{"formula": "HfZrO4", "sg": "Pc", "case": "substitutional cobalt impurity at the hafnium site, polar orthorhombic phase, Hf and Zr in alternate (001) planes, charge +1, spin 1, about C1 symmetry, nucleus: Zr with 7 O at 2.08 to 2.29 Å, 3.63 Å from the atom with the most spin", "xc": "DD-PBE0 on HSE06 geometries", "remark": "not checked against measurements; a lower, rearranged state exists; the ground state is unsure", "quadrupole coupling eQVzz/h of ⁹¹Zr [MHz]": 30.4}
{"formula": "reaction Al(CH3)(Cp)* → Al(CH3)* + (Cp)* on Al-terminated D023-ZrAl3(110)", "xc": "harmonic transition-state theory on r2SCAN+rVV10//rev-vdW-DF2", "remark": "the same calculation in rev-vdW-DF2 missed its lab check on barriers; no saddle, as the path falls straight to the products", "log10 of the backward rate constant in s⁻¹ (300 °C, per site at unit coverages)": 9.5}
{"formula": "rutile (TiO2)", "case": "substitutional osmium impurity at the titanium site, total magnetic moment 1 μB for q = +3 and 2 μB for q = +2", "xc": "r2SCAN meta-GGA", "remark": "depends on the cell's size; the host also self-traps holes; such barriers missed their lab check, and real ones can be far lower", "Marcus capture barrier (hole capture at charge +2) [eV]": 0.01}
{"formula": "CoCl2 adsorbed on Si-terminated CoSi2(111) precovered with 10.8 H per nm²", "case": "surface cell area 1.12 nm²", "xc": "r2SCAN+rVV10//rev-vdW-DF2", "remark": "the same calculation in rev-vdW-DF2 missed its lab check on clean surfaces", "adsorption energy (negative if bound) [eV]": -2.98, "change in adsorption energy from the clean surface (positive if weaker) [eV]": 0.01}
{"formula": "tetragonal Ru2Al3", "sg": "I4/mmm", "case": "copper diffusion via vacancies, on the Ru sublattice, in a pair with one Ru vacancy", "xc": "optB86b-vdW on r2SCAN geometries", "remark": "not checked against measurements; an upper bound; activation energies built on it missed their lab check", "migration barrier (within the (001) plane) [eV]": 3.18, "upper bound on the migration barrier (in all three dimensions) [eV]": 6.01, "top of the highest hop in which the guest moves (above the lowest guest-vacancy pair) [eV]": 2.13}
{"formula": "θ-Al2O3", "sg": "C2/m", "case": "N on O's site next to a vacancy of Al, charge +3, spin 1/2, on the Al site with 4 O at a mean 1.77 Å and the O site with 3 Al at a mean 1.83 Å, about Cs symmetry, nucleus: Al with 4 O at 1.74 to 1.89 Å, 2.86 Å from the atom with the most spin, mean of 2 alike", "xc": "HSE06 hybrid DFT", "remark": "the isotropic part lacks core polarization", "isotropic ²⁷Al hyperfine coupling a [MHz]": -2.14, "axial ²⁷Al hyperfine coupling b (A∥ = a + 2b) [MHz]": 0.85}
{"formula": "bare C54-TiSi2(001)", "case": "surface Ti atom (bonded to H and 7 Si, and to Si of the adsorbate; level with the adsorbate-free surface's top heavy atom) beside intact adsorbed SiH2(NHtBu)2, coverage 0.64 per nm²", "xc": "RPBE ΔSCF on r2SCAN+rVV10 geometries", "remark": "its lab check passed, but had no case like this; the thin slab distorts; the surface is metastable, as it has a lower form; at best metastable, as a reacted form is lower", "core-level Ti 2p3/2 binding-energy shift (relative to the substrate's own line) [eV]": 0.45}
{"formula": "boron interstitial at the coincident-site interface joining IrAl(110) to the Ta-terminated WC-type TaN(0001) face", "case": "most stable interstitial site, solute density one per 1.14 nm², cells matched 9:16 at the surfaces, in-plane twist 5.9°, TaN strains -0.4% and -4.2%", "xc": "r2SCAN meta-GGA", "remark": "not checked against measurements; an idealized interface, with no sites tried inside the TaN", "segregation energy from an interstitial site in bulk IrAl (negative if bound) [eV]": -4.22}
{"formula": "hydroxylated rutile SnO2(110) at terminal and bridging OH coverages of 4.7 and 4.7 per nm²", "case": "reaction O-H* + In(acac)3 → O-In(acac)2* + Hacac (first ligand exchange), 1.29 nm² surface cell", "xc": "r2SCAN+rVV10", "remark": "this method missed its lab check on barriers; crowded by its periodic images; sensitive to the slab's thickness; the saddle may be that of another motion", "activation barrier (from the adsorbed state) [eV]": 0.21, "transition-state energy (relative to the separated reactants) [eV]": -1.31, "reverse barrier (from an intermediate) [eV]": 0.14}
{"formula": "pristine copper (111) substrate", "case": "surface Cu atom (bonded to 9 Cu, and to S of the adsorbate; level with the adsorbate-free surface's top heavy atom) beside intact adsorbed SF4, adsorbate coverage of 1.14 per nm²", "xc": "r2SCAN ΔSCF on r2SCAN+rVV10 geometries", "remark": "its lab check passed, but had no case like this", "core-level Cu 2p3/2 binding energy (from the Fermi level, calibrated to one measured line) [eV]": 933.02, "core-level Cu 2p3/2 binding-energy shift (relative to the substrate's own line) [eV]": 0.21, "initial-state part of the Cu 2p3/2 shift (relative to the substrate's own line) [eV]": 0.32, "final-state (screening) part of the Cu 2p3/2 shift (relative to the substrate's own line) [eV]": -0.11}
{"formula": "cluster of 2 Fe atoms on a MoSe2 monolayer", "case": "adsorption only, no surface reaction", "xc": "HSE06+D3(BJ)//r2SCAN+rVV10", "remark": "the same calculation in r2SCAN+rVV10 missed its lab check; rests on an intact structure that is metastable against reacting with the surface; the flat form isn't level", "energy of the heaped or upright form less the flat-lying form [eV]": -0.01}
{"formula": "tetragonal P42/nmc HfO2 co-doped with Sc on 6.25% of cation sites and H on 3.12% of anion sites", "case": "no applied stress, one SQS realization with cell contents Hf30Sc2O62H2", "xc": "DFT-LDA", "remark": "not checked against measurements", "shortest edge of the pseudocubic cell [Å]": 4.999, "middle edge of the pseudocubic cell [Å]": 4.999, "longest edge of the pseudocubic cell [Å]": 5.090}